Calculated properties

fluorinated bixbyite Y2O3(111), with 9.3 F per nm², etch step *YF2 + *O + HF(g) + H2O(g) → *YF2-F + *O-H + H2O(g) (HF splitting its H-F bond over YF2 and O, with H2O as the proton's relay), at a site with one Y that starts bonded to O at 2.20, O at 2.22, O at 2.28, O at 2.33, F at 2.29 and F at 2.38 Å, 1.94 nm² cell
functional: r2SCAN+rVV10
remark: one edge is a state of the slab's back; the surface has many forms, and lower ones may exist
pre-reaction highest occupied energy level of the slab with respect to vacuum: -5.62 eV
E_LUMO (slab, before reaction, vs. vacuum): -2.05 eV
slab HOMO energy vs. vacuum after reaction, with any gas-phase product removed: -5.94 eV
E_LUMO − E_vac of the slab (after the step, any gaseous product desorbed): -2.38 eV

decomposition of surface-bound BH2F to surface-bound BHF and hydrogen adatom on Rh(100)
functional: RPBE//rev-vdW-DF2
remark: no saddle, as the path falls straight to the products; further bonds break past the saddle
forward barrier on the proposed reaction coordinate, measured from the adsorbed reactant: 0.00 eV
barrier along the proposed path, relative to the gas-phase reactant: 0.04 eV

gaseous Zr(OH)F3
functional: ωB97X-D3(BJ)
permanent dipole moment: 2.70 D

HfSiO4 (hafnium silicate) [I41/amd], Al incorporated on the Si sublattice next to B incorporated on the Si sublattice (Al_Si–B_Si), charge -1, spin 1/2, about Cs symmetry, nucleus: Hf with 8 O at 2.08 to 2.36 Å, 2.36 Å from the atom with the most spin
functional: HSE06
remark: the isotropic part lacks core polarization
¹⁷⁷Hf principal hyperfine coupling constant (smallest in magnitude): -9.94 MHz
intermediate-magnitude principal value of the ¹⁷⁷Hf hyperfine tensor: -10.2 MHz
¹⁷⁷Hf HFC principal value Aii (greatest in magnitude): -11.6 MHz

gaseous Ru(vtms)(CO)3⁺, doublet, cation of: tricarbonyl(vinyltrimethylsilane)ruthenium
functional: ωB97X-D3(BJ)
shortest distance from the central ruthenium atom to a ligand carbon atom: 1.934 Å
longest centre–ligand distance r_max(Ru–C): 2.395 Å
smallest C–Ru–C bond angle: 89 deg
largest ∠C–Ru–C: 176 deg
smallest C-Ru-vtms angle: 90 degrees
largest C-Ru-vtms angle: 176 degrees

[B(C2H4NO2)(OH)2](aq) + H2O ⇌ [B(C2H4NO2)(OH)3]⁻(aq) + H⁺(aq), ligand, in any protonation state: glycinate
functional: ωB97M-V/C-PCM//B3LYP-D4 with no outer waters and a literature proton hydration energy
remark: the same calculation in ωB97M-V/SMD missed its lab check
acid dissociation exponent at 25 °C: 12.9

zinc blende GaN co-doped with 12.5% Li and 12.5% P on the cation sites, stress-free, one quasi-random Ga36Li6P6N48 cell
functional: PBEsol
remark: not checked against measurements
ΔE relative to wurtzite: -78.8 meV per formula unit

addition channel of the gas-phase WOF4 + CH3OH reaction leading to W(CH3O)(OH)F4
functional: ωB97M-V//ωB97X-D3(BJ)
remark: not checked against measurements
molar Gibbs energy change on reaction at 100 °C and a pressure of 1 bar: 4.5 kJ/mol
molar Gibbs energy change on reaction at 200 °C and a pressure of 1 bar: 20.3 kJ/mol
molar Gibbs energy change on reaction at 300 °C and a pressure of 1 bar: 35.8 kJ/mol

amorphous indium hafnium oxide (In:Hf = 5:1 in atomic ratio) with interstitial hydrogen, 155-atom sample no. 4, Fermi level at the conduction band minimum, against ½H2
functional: HSE06
remark: a learned potential made the glass; not checked against measurements
formation energy at the most stable site in charge state +1: -1.18 eV
minimum formation energy across sites in the -1 charge state, excluding non-hydride configurations at -1: 0.76 eV

AlH2(N(CH3)3)* decomposition to AlH2* and N(CH3)3* over Pt(111)
functional: r2SCAN+rVV10//rev-vdW-DF2
remark: this method puts whole depositions too far uphill; a pose with a barely broken bond is lower; a bond is so stretched that an adsorbate may be little more than its pieces
reaction energy with each species adsorbed separately: -3.65 eV

Ge (germanium) [Fd-3m], ordered alloy formed by replacing 1 out of every 16 Ge atoms with O, neutral Ge15O cell of symmetry Imm2, in tension along [111], other stresses relaxed
functional: PBEsol
remark: not checked against measurements; the cell distorts with no load, and only one orientation of that was followed; earlier instabilities weren't tested
ideal tensile strength (ITS, first local maximum in true stress): 10.3 GPa
ε_eng at peak tensile stress: 15.6 %
change in ideal tensile strength relative to the pure host: -24.3 %

amorphous In-Ga-O with In:Ga = 3:1, In atom (bonded to 5 O; 3.82 Å from the defect) at an O vacancy (charge 0; the missing O was bonded to 4 In; nearest metals In at 1.7 Å, In at 2.2 Å, In at 2.4 Å, In at 2.8 Å and In at 3.3 Å)
functional: LAK on r2SCAN geometries
remark: such values missed their lab check, which had only other elements; a learned potential made the glass; it may ionize in a larger cell
¹¹⁵In quadrupolar coupling constant C_Q: 360 MHz

Re_2/α-cristobalite SiO2(101), F coverage 4.9 per nm²
functional: r2SCAN+rVV10
remark: this method missed its lab check; reactions weren't searched for, so a lower one may exist
relative energy of the surface-bond-cleaving geometry versus the lowest-lying intact geometry: -1.68 eV

(111) slab in vacuum with 5 cation layers cleaved from bulk cubic ZrO2 (space group P-43m), at -4.5% biaxial strain, bare, held to its symmetry
functional: one-shot HSE06 on r2SCAN+rVV10 orbitals and geometries
remark: not checked against measurements
ΔE_bulk of the parent crystal at the same strain vs. the strain-free m-phase (P21/c): 224.5 meV per cation

metal-insulator-metal stack (amorphous Al2O3, W(110) electrodes, O excess of 6.2 atoms/nm²), W atom (bonded to 2 O at 2.02 to 2.10 Å and 7 W at 2.67 to 3.20 Å; bonded to the added O; in the electrode's outer plane) at interstitial O (1.3 Å outside the electrode's outer plane) in a stack
functional: LAK ΔSCF on r2SCAN geometries
remark: atoms' shifts narrowly missed their lab check; one small model of the interface; the stack has a lower, rebuilt form
W 4f7/2 BE (vs. EF, calibrated to one measured line): 31.57 eV
W 4f CLS vs. the average BE in the defect-free electrode interior: 0.38 eV

monoclinic gallium oxide, Ca incorporated on the Ga sublattice next to a missing Ga atom (Ca_Ga–v_Ga), on the Ga site with 4 O neighbours at a mean 1.84 Å and the Ga site with 6 O neighbours at a mean 2.00 Å, net spin 2 μB at charge 0 and 1 μB at charge -1
functional: HISS + one-dimensional multiphonon theory with HSE06 coupling
remark: the same atoms are lower as another defect; such values missed their lab check badly, and real capture can be far faster
direct non-radiative multiphonon capture cross-section for electrons at 300 K, defect initially in charge state 0: 6.7e-22 cm²

wurtzite ZnO doped with 8.33% Ca on the cation sites, (0001) film at 0% biaxial strain, one quasi-random Zn44Ca4O48 cell, uniform polarization reversal through the layered hexagonal structure
functional: r²SCAN
remark: the same calculation in r2SCAN+rVV10 missed its lab check; real films switch at far lower fields
intrinsic switching field from the maximum slope of the energy path, forward: 26.1 MV/cm
intrinsic coercive field from the maximum slope of the switching path, backward: 26.1 MV/cm

bare InP (110) surface, reaction PH2C(CH3)3(g) → PHC(CH3)3* + H* (dissociative adsorption; PHC(CH3)3 goes to the In atom and H to the P atom) at two top atoms that face each other across a trough (bare In and bare P), 1.47 nm² cell
functional: RPBE//r2SCAN+rVV10
remark: not checked against measurements
initial-state adsorption energy ΔE_ads (negative if energetically favourable): -0.29 eV
E_rxn of the product vs. separated reactants: 0.21 eV

an Al vacancy near the interface of SiO2 on the polar faces of Al0.25Ga0.75N, 5.9 Å into the Al0.25Ga0.75N from interface 1, the metal face, (0001), of Al0.25Ga0.75N against SiO2, at a site bonded to 4 N
functional: HSE06
remark: one site in one model; the defect moves or rebonds away from this site; includes a wider rearrangement of the stack; not converged with the cell's size; an unsure charge correction; this method missed its lab check
thermodynamic charge transition level ε(+4/+3) referenced to the Al0.25Ga0.75N valence band maximum: 0.20 eV
CTL (+4/+3) depth below the Al0.25Ga0.75N CBM: 3.52 eV
trap energy ET − EV for the +4/+3 transition, with respect to the a-SiO2 valence band: 1.10 eV
E_CBM(a-SiO2) − ε(+4/+3): 6.37 eV

AlN (aluminum nitride), Sc incorporated on the Al sublattice next to Ti incorporated on the Al sublattice (Sc_Al–Ti_Al), charge +1
functional: r²SCAN
remark: such values missed their lab check, which had only other elements
mean initial-state Al 2p binding energy shift of 2 atoms at 2.7 Å from the defect centre, relative to the pristine crystal: 0.52 eV
initial-state shift in Al 2p core-electron binding energy (ΔCEBE) from its perfect-crystal value, for a single atom 2.8 Å from the defect center: 0.58 eV
initial-state shift in Al 2p core-electron binding energy (ΔCEBE) from its perfect-crystal value, for a single atom 3.5 Å from the defect center: 0.57 eV
initial-state shift in Al 2p core-electron binding energy (ΔCEBE) from its perfect-crystal value, for a single atom 3.8 Å from the defect center: 0.72 eV
initial-state shift in Al 2p core-electron binding energy (ΔCEBE) from its perfect-crystal value, for a single atom 4.1 Å from the defect center: 0.53 eV
mean initial-state Al 2p binding energy shift of 2 atoms at 4.4 Å from the defect centre, relative to the pristine crystal: 0.56 eV

MoO2Cl2 adsorbed on a bare TaC(100) slab, coverage 0.78 per nm², intact
functional: r2SCAN+rVV10
remark: this method missed its lab check
adsorption energy (negative if bound): -5.52 eV

reaction Ru(Me-amd)2(CO)2* → Ru(Me-amd)(CO)2* + Me-amd* on Ru(0001), Me-amd: N,N'-dimethylacetamidinate
functional: RPBE//rev-vdW-DF2
remark: DFT didn't follow the whole path; the top lies below the separated reactants or products
activation barrier relative to the adsorbed reactant: -0.04 eV
Ea,app (from the gas-phase reactant): -0.83 eV

the reaction SiBr2CH3* → CH3* + SiBr2* on Si-terminated ZrSi2(021) (axes c < a < b)
functional: harmonic transition-state theory on rev-vdW-DF2
remark: this method missed its lab check on barriers
log10 k_fwd (s⁻¹) at 200 °C: -2.4
log10 k_fwd (s⁻¹) at 300 °C: 0.2
log10 k_fwd (s⁻¹) at 400 °C: 2.0
log10 of the reverse rate coefficient in s⁻¹ per surface site at 300 °C, for unit coverages of the reacting species: -2.5

gaseous GaClBr, name: bromochlorogallium
functional: binary-encounter-Bethe (BEB) theory on G0W0 levels//ωB97X-D3(BJ)
remark: not checked against measurements
electron energy at the peak of the ionisation cross section: 65 eV